Simulation summary

Q: What does r²SCAN+rVV10 give for P42/nmc ZrO2(100), distorted by relaxation, on P-6m2 WC(11-20) (remark: this method missed its lab check)?
A: The bulk-crystal DC dielectric constant of the film material in the thickness direction is 65.0 and the clamped-ion bulk permittivity of the film material in the film thickness direction is 5.29.

Task: estimate the r²SCAN+rVV10 result for P42/mcm AgTaF6(001) on Fm-3m CaO(100).
Answer: work of separation W_sep 0.88 J/m², shortest nearest-neighbor distance across the interface 2.09 Å and interface dipole potential 0.73 eV

Q: What does HSE06 with r²SCAN's spin-orbit shift give for Cu2WS4 on GaS?
A: The calculated energy gap of GaS is 3.297 eV and the calculated energy gap of Cu2WS4 is 2.485 eV.

Task: estimate the r2SCAN result for Be3Al on amorphous ZrO2 (remark: a learned potential made the glass).
Answer: Φm,vac (separated metal slab) 4.125 eV and work per unit area to separate the interface without relaxation 3.054 J/m²

Task: estimate the r²SCAN+rVV10 with HSE06 band edges result for the InAs(110) (F-43m)/Y2O3(110) (Ia-3) heterojunction.
Answer: barrier height for holes going from InAs to Y2O3 2.46 eV and barrier height for electrons going from Y2O3 to InAs -2.93 eV

Task: estimate the r²SCAN+rVV10 result for the Pd20Te7(10-11) (R-3)/YPt3(111) (Pm-3m) interface.
Answer: work of separation W_sep 2.74 J/m², shortest nearest-neighbor distance across the interface 2.61 Å and CPD 0.49 eV

Q: What does r²SCAN+rVV10 with HSE06 band edges give for the ScAlN2(010) (Pmc21) [wurtzite (10-10)]/SrZrN2(10-14) (R-3m) heterojunction?
A: The barrier height for holes going from ScAlN2 to SrZrN2 is -0.58 eV and the barrier height for electrons going from SrZrN2 to ScAlN2 is 2.48 eV.

Task: estimate the r²SCAN+rVV10 result for Pnma NiSi(001) on Fm-3m SrSe(100).
Answer: shortest nearest-neighbor distance across the interface 2.42 Å and interface dipole potential 2.00 eV

Task: estimate the dielectric-dependent PBE0 result for amorphous Ti0.9Ga0.1O1.95 on 4H-SiC (remark: a learned potential made the glass).
Answer: calculated insulator band gap 4.772 eV

Task: estimate the r²SCAN+rVV10 with HSE06 band edges result for the ZrO2(210) (Pca21)/MgGeN2(010) (Pna21) heterojunction.
Answer: barrier height for holes going from ZrO2 to MgGeN2 -1.53 eV and barrier height for electrons going from MgGeN2 to ZrO2 -0.20 eV

Q: What does r²SCAN+rVV10 give for the Al2O3(100) (C2/m)/MgSiAs2(100) (I-42d) interface?
A: The work of separation W_sep is 0.63 J/m², the shortest nearest-neighbor distance across the interface is 1.80 Å and the interface dipole potential is -1.58 eV.

Q: What does HSE06 give for an interstitial copper atom at the interface of Al0.25Ga0.75As grown on (001)-oriented GaAs (1.56×10¹⁴ cm⁻²)?
A: The segregation energy from bulk GaAs is -0.09 eV, the segregation energy from bulk Al0.25Ga0.75As is 0.00 eV and the site-energy difference ΔE (Al0.25Ga0.75As interior − GaAs interior) is -0.10 eV.

Q: What does r²SCAN+rVV10 give for NiAl(110) on HfO2(111) (baddeleyite structure) (remark: this method failed a lab check: a work of adhesion's change between two substrates)?
A: The work of separation W_sep is 1.15 J/m², the work of adhesion Wad (at most 2γ_metal) is 1.15 J/m² and the contact angle is 115 degrees.

Task: estimate the r²SCAN+rVV10 with HSE06 band edges result for P63mc ZnS(0001)A [4H polytype] on R-3m CdCl2(0001).
Answer: barrier height for holes going from ZnS to CdCl2 2.04 eV and barrier height for electrons going from CdCl2 to ZnS 0.62 eV

Task: estimate the r²SCAN+rVV10 result for F-43m BeS(110) on Pnma Mg2SiO4(010).
Answer: work of separation W_sep 1.51 J/m², shortest nearest-neighbor distance across the interface 1.59 Å and interface dipole potential 1.46 eV

Task: estimate the r²SCAN+rVV10 with HSE06 band edges result for Al(111) on Al2O3(11−20) (corundum structure).
Answer: Ec − EF at the interface 2.72 eV
Experimentally, Al on Al2O3 has a Schottky barrier for electrons of 1.49 eV (film, 298 K, evaporated oxide, base electrode interface, photoemission).

Q: What does r²SCAN+rVV10 give for Pnma TcP3(100) on R-3m Ca2PI(10-11)?
A: The work of separation W_sep is 0.63 J/m², the shortest nearest-neighbor distance across the interface is 2.18 Å and the interface dipole potential is 1.41 eV.

Task: estimate the r²SCAN+rVV10 result for NiAl(110)/Li2O(111).
Answer: interfacial separation 2.69 Å

Q: What does r²SCAN+rVV10 give for the ZrTe3(10-1) (P21/m)/GaN(110) (F-43m) interface?
A: The shortest nearest-neighbor distance across the interface is 2.15 Å and the interface dipole potential is -0.26 eV.

Q: What does r²SCAN+rVV10 give for the PdAs2(110) (Pa-3)/ScAlN2(010) (Pmc21) [wurtzite (10-10)] interface (remark: this method failed a lab check: work of separation)?
A: The work of separation W_sep is 1.69 J/m².

Q: What does r²SCAN with HSE06 band edges give for MoSi2 on 3C-SiC(110) (remark: this method failed its lab check)?
A: The Ec − EF at the interface is 0.62 eV and the EF − Ev at the interface is 1.60 eV.
When MoSi2 on SiC (6H) is measured, the Schottky barrier for electrons is 1 eV ((0001) face, n-type, Si-face, as-deposited contact).

Q: What does r2SCAN give for Ba in Ru at 850 K?
A: The Gibbs free energy of grain boundary segregation is -1.188 eV, the ΔE_seg (deepest site) is -2.738 eV and the solute misfit volume is 12.670 Å³.

Task: estimate the r²SCAN+rVV10 result for the TaAs2(20-1) (C2/m)/BeO(10-10) (P63mc) interface.
Answer: shortest nearest-neighbor distance across the interface 2.47 Å and interface dipole potential 0.30 eV

Q: What does r²SCAN+rVV10 give for Fm-3m TiC(100) on Ia-3 AgSbF6(100)?
A: The shortest nearest-neighbor distance across the interface is 2.23 Å and the interface dipole potential is -0.43 eV.